Within DD-r²SCANH with spin-orbit coupling, RbKSi6As6 (Pm) is found to have a calculated E_gap of 1.68 eV.